Simulation summary

Within HSE06 on r²SCAN geometries, a Ga atom (bonded to 4 O; 2.33 Å from the defect) at interstitial H (charge +1; as a hydroxyl; nearest metals Ga at 2.3 Å, Ga at 2.6 Å, Ga at 2.6 Å, Ga at 2.7 Å and Ga at 2.9 Å) in a-In-Ga-O (cation ratio In:Ga = 1:5) (remark: such values missed their lab check; a learned potential made the glass) is found to have a quadrupole coupling C_Q of ⁷¹Ga of 4.6 MHz.
Within LDA, polar o-phase (Pca21) HfO<sub>2</sub> containing uncompensated O vacancies at a site concentration of 3.12% (lattice-matched to the (001) plane of the polar phase at 0% biaxial strain, in its own lowest-energy orientation, Hf<sub>32</sub>O<sub>62</sub> supercell) (remark: not checked against measurements) is found to have an energy relative to the polar Pca21 film of 0.0 meV per formula unit.
Li<sub>2</sub>AgSn<sub>2</sub> (I4<sub>1</sub>/amd) (r2SCAN-optimized geometry) was studied in HSE06 + Boltzmann transport with a constant mean free path (remark: the same calculation in r2SCAN missed its lab check), where its ordinary weak-field Hall coefficient at 295 K (negative if electron-like) (field along a) equals 8.50 ×10⁻¹⁰ m³/C, its ordinary weak-field Hall coefficient at 295 K (negative if electron-like) (field along c) equals 5.19 ×10⁻¹⁰ m³/C and its ordinary weak-field Hall coefficient at 295 K (negative if electron-like) (averaged over directions) equals 7.39 ×10⁻¹⁰ m³/C.
Within transition-state theory on rev-vdW-DF2//r²SCAN+rVV10, bis(cyclopentadienyl)dimethylhafnium adsorbed on a full inhibitor layer of pyridine (bound by pyridine → C5H4N* + ½ H2; 4.7 per nm²) on clean W(110) (1.48 nm² surface unit cell, gas-phase pressure of 10 Pa) (remark: not checked against measurements; with estimated vibrations) is found to have a log10 of the equilibrium fractional coverage by the intact molecule, ignoring reactions (250 °C) of -9.2.
the gas-phase dissociative electron attachment e⁻ + SiH2(CF3) → SiH2 + CF3⁻ was studied in PBE0-D3(BJ)//ωB97X-D3(BJ) (remark: not checked against measurements), where its thermochemical threshold energy at 0 K equals 1.19 eV.
Within PW6B95-D3(BJ)//ωB97X-D3(BJ), the reactant complex of the gas-phase ligand exchange ZnCl2 + SiH3N(CH3)2 → Zn(N(CH3)2)Cl + SiH3Cl (singlet spin state) (remark: not checked against measurements) is found to have an enthalpy at 298 K relative to the separated reactants of -83.3 kJ/mol.
CHC* dissociation to C2* + H* on Si-terminated RhSi(011), a MnP-type structure indexed with b < a < c was studied in harmonic transition-state theory on r²SCAN+rVV10//rev-vdW-DF2 (remark: the same calculation in rev-vdW-DF2 missed its lab check on barriers), where its log10 of the forward rate constant in s⁻¹ (200 °C) equals -5.4, its log10 of the forward rate constant in s⁻¹ (300 °C) equals -2.1, its log10 of the forward rate constant in s⁻¹ (400 °C) equals 0.3 and its log10 of the backward rate constant in s⁻¹ (300 °C, per site at unit coverages) equals 4.0.
Within ωB97X-D3(BJ), gaseous AlMe2(NCO)⁻ (doublet, anion of: (isocyanato)dimethylaluminium) is found to have a zero-point energy of 2.275 eV.
Within r²SCAN+rVV10, a (111) slab in vacuum with 4 cation layers cut from bulk rhombohedral HfO<sub>2</sub> (space group R3) (Miller indices based on a 5.1 × 5.1 × 5.1 Å unit cell, unpassivated, surfaces named according to the polarization before relaxation) (remark: not checked against measurements; the film left that phase as it relaxed, and what it became depends on the search) is found to have an effective coordination number in cation layer 1 (counted from the polarization's positive face) of 5.8, an effective coordination number in cation layer 2 (counted from the polarization's positive face) of 6.7, an effective coordination number in cation layer 3 (counted from the polarization's positive face) of 6.7 and an effective coordination number in cation layer 4 (counted from the polarization's positive face) of 5.7.
Within HSE06, the N<sub>O</sub> defect in θ-Al<sub>2</sub>O<sub>3</sub> (C2/m) (minimum-energy configuration at every charge state) (remark: the supercell may bias an open shell's anisotropy; not checked against measurements) is found to have a slope of the formation energy with tensile biaxial strain in the (001) plane (charge 0) of -84 meV/% and a slope of the formation energy with tensile strain under uniaxial stress along [100] (charge 0) of -28 meV/%.
Within PBE0-D4//rev-vdW-DF2, solid Zr(C13H21)(Me)3 (C13H21 has SMILES CC(C)(C)c1cc[c-](C(C)(C)C)c1) (molecular crystal, space group P21/c, Z = 4 in the primitive cell, hypothetical structure based on the Hf analogue) (remark: the same calculation in rev-vdW-DF2 missed its lab check on differences between like compounds) is found to have a static sublimation energy (no vibrations) of 80.6 kJ/mol, a sublimation enthalpy at 298 K (estimated as the static energy minus 2RT) of 75.7 kJ/mol and a D4 dispersion part of the static sublimation energy of 96.5 kJ/mol.
Within harmonic transition-state theory on RPBE//rev-vdW-DF2, CH<sub>2</sub>CO* → CHCO* + H* on Pt(111) is found to have a log10 of the forward rate constant in s⁻¹ (200 °C) of 5.0, a log10 of the forward rate constant in s⁻¹ (300 °C) of 6.4, a log10 of the forward rate constant in s⁻¹ (400 °C) of 7.4, a log10 of the backward rate constant in s⁻¹ (300 °C, per site at unit coverages) of 6.1 and a log10 of the reaction probability per collision from the gas (300 °C) of -2.0.
Within PBEsol on rescaled r²SCAN geometries, a freestanding (110) thin film (t = 0.68 nm) of MoSi<sub>2</sub> (I4/mmm) (3 atomic layers thick, top surface covered by an ordered chlorine overlayer at 5.6 atoms nm⁻², T = 300 K, current ∥ [1-1-1]) (remark: not checked against measurements) is found to have a ballistic conductance per width (Fermi level shifted by -0.2 eV) of 3.65 G₀/nm, a ballistic conductance per width (Fermi level shifted by -0.1 eV) of 5.19 G₀/nm, a ballistic conductance per width (Fermi level shifted by +0.1 eV) of 4.32 G₀/nm and a ballistic conductance per width (Fermi level shifted by +0.2 eV) of 4.04 G₀/nm.
Within r²SCAN+rVV10, the etch step *Ti + *NH2 + HCl(g) → *Ti-Cl + NH3(g) (HCl turning NH2 into NH3; once the site has reacted with 2 HCl) on bare TiN(100) (1.16 nm² cell) (remark: not checked against measurements; a better way to the gas may need less; no saddle was found; the barrier from the intact adsorbed state is unknown) is found to have an overall barrier (largest rise from any state to a later one, desorption included) of 1.47 eV.
Within ωB97X-D3(BJ), the gas-phase oxidative addition Pt(CH3)2 + HI → PtH(CH3)2I is found to have a I-H distance (broken bond, in the product) of 3.87 Å, a I-H Mayer bond order (broken bond, in the product) of 0.07, a Pt-I distance (new bond in the product) of 2.58 Å, a Pt-I Mayer bond order (new bond in the product) of 0.84, a Pt-H distance (new bond in the product) of 1.52 Å and a Pt-H Mayer bond order (new bond in the product) of 0.83.
Within DD-PBE0 on HSE06 geometries, a H<sub>i</sub>-V<sub>O</sub> pair in zircon-type HfSiO<sub>4</sub> (charge -2, spin 1/2, about C1 symmetry, nucleus: Hf with 1 H at 2.02 Å and 7 O at 2.09 to 2.33 Å, 3.13 Å from the atom with the most spin) is found to have a net spin on the atom (in its Voronoi cell) of 0.174 electrons.
the isolated neutral Zr–Rh diatomic system (spin treatment: unrestricted, state: lowest found) was studied in scalar-relativistic r²SCAN, where its net number of unpaired spins (0.3 Å apart) equals 3, its net number of unpaired spins (0.35 Å apart) equals 1, its net number of unpaired spins (0.45 Å apart) equals 3, its net number of unpaired spins (0.5 Å apart) equals 3, its net number of unpaired spins (0.6 Å apart) equals 3 and its net number of unpaired spins (0.7 Å apart) equals 3.
The reaction aniline → NHPh* + H* (by N-H scission, opening one of the surface's Si-O bonds) on α-cristobalite SiO2(101) with 4.9 Si-H per nm² (1.63 nm² cell) was studied in HSE06-D3(BJ)//r²SCAN+rVV10 (remark: r2SCAN+rVV10 missed its lab check on barriers), where its activation barrier (from the adsorbed state) equals 1.98 eV and its transition-state energy (relative to the separated reactants) equals 1.43 eV.
Within transition-state theory on r²SCAN+rVV10, butyl(dimethylamino)dimethylsilane adsorbed on clean Mo(110) (1.12 nm² periodic slab model) (remark: crowded by its periodic images) is found to have a Arrhenius activation energy of molecular desorption (250 °C) of 1.64 eV, a log10 of the prefactor of molecular desorption in s⁻¹ (250 °C) of 20.1, a log10 of the rate constant of molecular desorption in s⁻¹ (150 °C) of 0.4, a log10 of the rate constant of molecular desorption in s⁻¹ (250 °C) of 4.2, a log10 of the rate constant of molecular desorption in s⁻¹ (350 °C) of 6.7 and a log10 of the rate constant of molecular desorption in s⁻¹ (450 °C) of 8.5.
Within r²SCAN+rVV10, a single Pt atom on unsupported monolayer hexagonal BN with a one-ring, six-atom pore (remark: this method missed its lab check) is found to have a binding energy (at its deepest site, against the free atom, positive if bound) of 7.27 eV, an energy relative to bulk Pt (at its deepest site) of -1.16 eV and an energy relative to an adatom on the pristine sheet (at its deepest site) of -5.56 eV.
Within r²SCAN+rVV10, a neutral Be atom on Ga's site in clean (10-10) surface of GaN (1.32 nm² simulation cell) (remark: this method missed its lab check; a carrier lies partly on the slab's underside; may include the trapping of the dopant's carrier) is found to have a segregation energy from the sixth atomic layer to the top atomic layer (negative if favourable) of -1.57 eV, a segregation energy from the sixth atomic layer to the second atomic layer (negative if favourable) of -0.35 eV, a segregation energy from the sixth atomic layer to the third atomic layer (negative if favourable) of -0.38 eV and a segregation energy from the sixth atomic layer to the fourth atomic layer (negative if favourable) of -0.08 eV.
Within r²SCAN+rVV10, Y_Hf–V_O pair at the 180° (010) DW in polar o-phase HfO<sub>2</sub> (Pca2_1) (wall: locally Pbca with tetragonal pattern reversed and polar layers in register, charge: +1, defect positions: (0, 0, 0) and (0.25, -0.25, -0.25) in nonpolar parent cell, site: O (CN 3), wall area per complex: 53 Å²) (remark: the defect changes its form as the wall passes) is found to have a shortest bond of Y (at its best place at the wall) of 2.23 Å, a Bader charge of Y (at its best place at the wall) of 2.27 e, a shortest bond of Y (in its preferred domain) of 2.23 Å and a Bader charge of Y (in its preferred domain) of 2.27 e.
A Ga atom (bonded to 5 O at 1.82 to 2.10 Å) in a-In-Ga-O (cation ratio In:Ga = 3:1) (pristine, quenched model 4) was studied in r²SCAN with semicore states (remark: such values missed their lab check; a learned potential made the glass), where its quadrupole coupling C_Q of ⁷¹Ga equals 17.2 MHz.
the gas-phase dissociative electron attachment e⁻ + C6H6 → Ph + H⁻ (parent molecule: benzene) was studied in PBE0-D3(BJ)//ωB97X-D3(BJ) (remark: not checked against measurements), where its thermochemical threshold energy at 0 K equals 4.07 eV.
Within ωB97M-V//ωB97X-D3(BJ), the unimolecular decomposition of the free IrF<sub>2</sub>Cl cation to F + IrFCl⁺ (remark: not checked against measurements; a ground state's spin is unsure) is found to have a dissociation energy at 0 K of 3.04 eV.
Within HSE06, Er on C's site in 4H-SiC (on the 2a site with 4 Si neighbours at a mean 1.89 Å, with the pure elements as reservoirs) (remark: the guest's 4f shell is frozen; not checked against measurements) is found to have a formation energy with Fermi level at valence band top (charge -1) of 13.21 eV.
A surface Si atom (bonded to 4 Ni and Si, and to Ta of the adsorbate; level with the adsorbate-free surface's top heavy atom) beside reacted TaCl5 (split into Cl3Ta (on Ni and Si) and 2 × Cl (on Si)) on pristine (010) facet of Pnma NiSi (smallest lattice constant b) (surface coverage 0.89 nm⁻²) was studied in r²SCAN on r²SCAN+rVV10 geometries (remark: the thin slab distorts; the surface is metastable, as it has a lower form; other products may be lower), where its Bader charge of Si (ground state) equals 0.21 e and its Bader charge of Si (with the core hole, counting its charge) equals -0.53 e.
the attack of aqueous OH⁻ on SiGe beneath its native oxide (modeled by the Si(OSiH<sub>3</sub>)(GeH<sub>3</sub>)<sub>2</sub>-GeH<sub>3</sub> cluster) with rupture of the Si–Ge bond (3 additional explicit water molecules, 1 M etchant, associative mechanism) was studied in PBE0-D3(BJ)/SMD//B3LYP-D4 (remark: this method missed its lab check), where its Gibbs energy of the reactant complex relative to the separated reactants (25 °C) equals 35.4 kJ/mol, its Gibbs energy of the first intermediate relative to the separated reactants (adduct, 25 °C) equals 10.7 kJ/mol, its Gibbs energy of the second transition state relative to the separated reactants (Si-Ge breaks, 25 °C) equals 16.9 kJ/mol, its Gibbs energy of the second intermediate relative to the separated reactants (with the bond broken and a new group on the center, 25 °C) equals -3.0 kJ/mol, its Gibbs energy of the third transition state relative to the separated reactants (H transfer, 25 °C) equals 0.6 kJ/mol and its Gibbs energy of the product complex relative to the separated reactants (25 °C) equals -75.6 kJ/mol.
gaseous Rh(O)H (name: hydridooxorhodium) was studied in ωB97X-D3(BJ), where its Hirshfeld charge on the Rh atom equals 0.38 e, its Hirshfeld charge on the O atom equals -0.29 e, its Hirshfeld charge on the H atom equals -0.09 e, its Hirshfeld spin population on the Rh atom equals 1.28, its Hirshfeld spin population on the O atom equals 0.74 and its Hirshfeld spin population on the H atom equals -0.02.
Mo vacancy in Mo3Si (Pm-3n) was studied in r²SCAN + dilute-defect thermodynamics (remark: not checked against measurements), where its effective formation energy at low temperature (stoichiometric crystal) equals 2.11 eV.
Within r2SCAN, an O atom (of a hydroxyl; neighbours Ga at 2.15 Å (which has 3 O), In at 2.30 Å (5 O), In at 2.40 Å (6 O); H at 0.973 Å; 0.97 Å from the defect) at interstitial H (charge -1; as a hydroxyl; nearest metals In at 2.5 Å, Ga at 2.6 Å, Ga at 2.7 Å, In at 2.8 Å and Ga at 2.9 Å) in amorphous InGaZnO<sub>4</sub> (a-InGaZnO<sub>4</sub>) (remark: such values missed their lab check; a learned potential made the glass; metals trap two of the electrons, and in HSE06 such forms are almost never as stable as charge +1) is found to have a quadrupole coupling C_Q of ¹⁷O of -5.05 MHz and a field-gradient asymmetry η of 0.40.
the gas-phase protolysis Ir(EtCp)(cod) + N2H4 → Ir(NH2NH)(cod) + EtCpH (EtCpH: 1-ethylcyclopentadiene, cod: 1,5-cyclooctadiene) was studied in ωB97X-D3(BJ), where its Ir-C distance (reacting bond in the first reactant) equals 2.21 Å, its Ir-C Mayer bond order (reacting bond in the first reactant) equals 1.95, its Hirshfeld charge on the Ir in the first reactant equals 0.19 e, its H-N distance (reacting bond in the second reactant) equals 1.02 Å and its H-N Mayer bond order (reacting bond in the second reactant) equals 0.99.